Calculated properties

## amorphous In-Ga oxide (In:Ga = 1:5), O atom (bonded to 1 In and 2 Ga; 2.84 Å from the defect) at interstitial H (charge -1; as H on metal; nearest metals Ga at 1.5 Å, Ga at 2.6 Å, Ga at 2.7 Å, In at 2.8 Å and Ga at 3.1 Å)
LAK on r2SCAN geometries results
remark: such values missed their lab check; a learned potential made the glass; usually not the lowest form at this charge; includes a lasting rearrangement of the glass
oxygen-17 quadrupolar coupling C_Q: -5.10 MHz

## amorphous In-Ga-Zn oxide (In:Ga:Zn = 2:3:1), O atom (bonded to 1 In, 1 Ga and 1 Zn; 1.63 Å from the defect) at interstitial H (charge +1; as a hydroxyl; nearest metals Ga at 2.6 Å, Zn at 2.6 Å, In at 2.7 Å, In at 2.7 Å and In at 2.7 Å)
HSE06 on r2SCAN geometries results
remark: such values missed their lab check; a learned potential made the glass; the structure isn't a minimum in HSE06; includes a lasting rearrangement of the glass
oxygen-17 quadrupolar coupling C_Q: -4.47 MHz